Crystal; Symmetry; Method; Remark; Highest-frequency Γ mode without LO–TO splitting [cm^-1]
InGaTe2; R3m; DFT-LDA; without LO-TO splitting; 253
rhombohedral In4AlAs2Sb3; R3m; PET-OMAD-S (machine-learned potential); without LO-TO splitting; 311